Within rev-vdW-DF2, a 3-atom W cluster on a free monolayer of MoS2, with one top S in 16 missing (unreacted with the surface) (remark: the same calculation in r2SCAN+rVV10 missed its lab check; rests on an intact structure that is metastable against reacting with the surface; the flat form isn't level) is found to have an energy of the heaped or upright form less the flat-lying form of 0.58 eV.

Within PBEsol, Cu5/Rh(111) (no reaction with the surface) (remark: the same calculation in r2SCAN+rVV10 missed its lab check) is found to have an energy of the heaped or upright form less the flat-lying form of 0.95 eV.

Rh_2 on TiN(111) with the next N plane completely substituted by NH groups (no reaction with the surface) was studied in RPBE (remark: the same calculation in r2SCAN+rVV10 missed its lab check; rests on an intact structure that is metastable against reacting with the surface; an idealized termination; the flat form isn't level), where its energy of the heaped or upright form less the flat-lying form equals 0.12 eV.

Within r2SCAN+rVV10, a 4-atom ruthenium cluster on the α-cristobalite SiO2(101) surface functionalized with 4.9 NH2 groups per nm² (no reaction with the surface) (remark: this method missed its lab check; may include a change of the surface itself; the surface is metastable, as it has a lower form; the flat form isn't level) is found to have an energy of the heaped or upright form less the flat-lying form of 0.06 eV.

Rh3/Cu(100) (no reaction with the surface) was studied in r2SCAN+rVV10 (remark: this method missed its lab check), where its energy of the heaped or upright form less the flat-lying form equals 1.97 eV.

a 4-atom Ru cluster on θ-TaN(0001) with a full layer of NH in the sites of the next N (no reaction with the surface) was studied in PBEsol (remark: the same calculation in r2SCAN+rVV10 missed its lab check; a lower flat form between the capping groups may have been missed; rests on an intact structure that is metastable against reacting with the surface; an idealized termination), where its energy of the heaped or upright form less the flat-lying form equals -2.95 eV.

Within PBEsol, 5-atom Zn nucleus on H-terminated Si(111) (1 H per top Si) (no reaction with the surface) (remark: the same calculation in r2SCAN+rVV10 missed its lab check; the flat form isn't level) is found to have an energy of the heaped or upright form less the flat-lying form of -0.05 eV.

a 6-atom Co cluster on Ru(0001) (unreacted with the surface) was studied in r2SCAN+rVV10 (remark: this method missed its lab check; the program warned about an electronic state), where its energy of the heaped or upright form less the flat-lying form equals 1.06 eV.

Within HSE06+D3(BJ)//r2SCAN+rVV10, a 2-atom Au cluster on monolayer WSe2 (unreacted with the surface) (remark: the same calculation in r2SCAN+rVV10 missed its lab check) is found to have an energy of the heaped or upright form less the flat-lying form of -0.22 eV.

Within rev-vdW-DF2, 2-atom Ti nanocluster on ML h-BN (no reaction with the surface) (remark: the same calculation in r2SCAN+rVV10 missed its lab check) is found to have an energy of the heaped or upright form less the flat-lying form of 1.03 eV.

Within PBEsol, a 4-atom Cu nanocluster on β-Si3N4(10-10) whose surface holds 4.5 NH2 and 4.5 NH per nm² (no reaction with the surface) (remark: the same calculation in r2SCAN+rVV10 missed its lab check; may include a change of the surface itself; an atom lies within the surface) is found to have an energy of the heaped or upright form less the flat-lying form of 0.02 eV.

a cluster of 5 Sn atoms on graphene (no reaction with the surface) was studied in PBEsol (remark: the same calculation in r2SCAN+rVV10 missed its lab check), where its energy of the heaped or upright form less the flat-lying form equals -1.08 eV.

Within r2SCAN+rVV10, a 6-atom Mn cluster on the bare GaN(10-10) surface (no reaction with the surface) (remark: this method missed its lab check; a larger cell may hold a lower, longer shape; the flat form isn't level) is found to have an energy of the heaped or upright form less the flat-lying form of 0.42 eV.

Zn_5 on clean α-Al2O3(0001) (no reaction with the surface) was studied in r2SCAN+rVV10 (remark: this method missed its lab check; the flat form isn't level), where its energy of the heaped or upright form less the flat-lying form equals 0.06 eV.

Within rev-vdW-DF2, a supported W_5 cluster on bare m-HfO2(-111) (no reaction with the surface) (remark: the same calculation in r2SCAN+rVV10 missed its lab check; rests on an intact structure that is metastable against reacting with the surface) is found to have an energy of the heaped or upright form less the flat-lying form of -1.29 eV.

Within PBEsol, 6-atom Ru nanocluster on adsorbate-free beta-Mo2N(001) (no reaction with the surface) (remark: the same calculation in r2SCAN+rVV10 missed its lab check; a larger cell may hold a lower, longer shape; the flat form isn't level) is found to have an energy of the heaped or upright form less the flat-lying form of -0.21 eV.

Within r2SCAN+rVV10, Al_6 on single-layer WS2 (no reaction with the surface) (remark: this method missed its lab check; a larger cell may hold a lower, longer shape) is found to have an energy of the heaped or upright form less the flat-lying form of -0.77 eV.